Calculations on LiSnMoF$_{6}$ in Cm with DFT (r2SCAN) yield a ρ of 4.17 g/cm3, an energy relative to competing phases of 57 meV per atom and a cohesive energy (E$_{coh}$) of 4.36 eV atom⁻¹. With DFT (r2SCAN), we obtain for SrHgSiTe4 in C2 a cell volume per atom of 34.6 Å3/atom. Calculations on BaYCuS$_{3}$ in Cmcm with DFT (PBE) yield a cell volume per atom of 23.3 Å3/atom. With DFT (r2SCAN), we obtain for Gd$_{2}$YH$_{4}$ in P-3m1 a maximum on-site magnetic moment of 7.01 μB, a μ_0M_s of 0.00 T, a spin polarization ratio at the Fermi energy (absolute value) of 0.0 % and a min(E$_{non}$-FM) − E$_{FM}$ of -16.9 meV per magnetic atom. With r²SCAN+U, we obtain for Sr$_{2}$FeO$_{2}$(BO$_{3}$) in P-42$_{1}$m a maximum on-site magnetic moment of 3.79 μB, a μ_0M_s of 0.00 T and a min(E$_{non}$-FM) − E$_{FM}$ of -187 meV per magnetic atom. Calculations on K$_{2}$CaY$_{2}$S$_{5}$ in R3m with hybrid DFT (HSE06) yield a theoretical lowest direct bandgap of 2.62 eV. Calculations on AuInSe2 in P-421m with hybrid DFT (HSE06) yield a theoretical E$_{gap}$ of 2.41 eV. With DFT (r2SCAN), we obtain for Tl$_{4}$Ag$_{2}$Se$_{3}$ in C2/m a magnetic moment of 0.00 Bohr magnetons per atom. With DFT (r2SCAN), we obtain for MnIF$_{7}$ in C2/m a magnetic moment of 0.00 Bohr magnetons per atom. With DFT (r2SCAN), we obtain for GdZr$_{4}$N$_{5}$ in P4/nmm (remark: the magnetic order is undecided) a maximum on-site magnetic moment of 6.86 μB, a μ_0M_s of 0.00 T, a spin polarization ratio at the Fermi energy (absolute value) of 0.0 % and a min(E$_{non}$-FM) − E$_{FM}$ of -1 meV per magnetic atom. With DFT (r2SCAN), we obtain for KAlICl$_{3}$ in Pnma a cell volume per atom of 33.4 Å3/atom. Calculations on LaAu2Al3 in P6/mmm with DFT (PBE) yield a ρ of 8.50 g/cm3, an energy relative to competing phases of 25 meV per atom, a cohesive energy (E$_{coh}$) of 4.10 eV atom⁻¹ and a N(E$_{F}$) of 0.31 per eV per atom. Calculations on PtTeCl in P2$_{1}$/c with r²SCAN+rVV10 yield a formation energy from the elements of -0.48 eV atom⁻¹. Calculations on ScCoGe in Pnma with DFT (r2SCAN) yield a ρ of 6.45 g/cm3 and a N(E$_{F}$) of 0.39 per eV per atom. With DFT (PBE), we obtain for Lu$_{2}$BiO$_{4}$I in R-3m a theoretical lowest direct bandgap of 1.36 eV. With DFT (PBE), we obtain for ZrGe (zirconium monogermanide) in Fm-3m a ρ of 6.62 g/cm3, an energy relative to competing phases of 63 meV per atom, a cohesive energy (E$_{coh}$) of 5.72 eV atom⁻¹ and a N(E$_{F}$) of 0.23 per eV per atom. With r²SCAN+rVV10, we obtain for CaIn2O4 in Fd-3m a bulk modulus K of 140 GPa. With DFT (r2SCAN), we obtain for Nb$_{2}$CuC MAX phase a formation energy from the elements of -0.24 eV atom⁻¹. With DFT (r2SCAN), we obtain for Na$_{3}$NiO$_{3}$ in Pc a ρ of 3.08 g/cm3, an energy relative to competing phases of 28 meV per atom and a cohesive energy (E$_{coh}$) of 3.70 eV atom⁻¹. Calculations on Sc$_{4}$B$_{5}$C$_{3}$ in Pmm2 with DFT (PBE) yield a shear modulus G of 215 GPa and a Young's modulus (Y) of 484 GPa. With r²SCAN+rVV10, we obtain for Ge$_{3}$As$_{3}$Te$_{2}$ in R-3m a cell volume per atom of 25.3 Å3/atom. Calculations on Na$_{3}$CrCl$_{6}$ in P-31c with DFT (r2SCAN) yield a ρ of 2.30 g/cm3, an energy relative to competing phases of 2 meV per atom and a cohesive energy (E$_{coh}$) of 3.32 eV atom⁻¹. Calculations on FrIF in I4/mmm with DFT (r2SCAN) yield a ρ of 5.62 g/cm3 and an energy relative to competing phases of 5 meV per atom. Calculations on Mn$_{2}$CrTi$_{2}$N$_{5}$ in R3m with r²SCAN+rVV10 yield a theoretical E$_{gap}$ of 0.57 eV.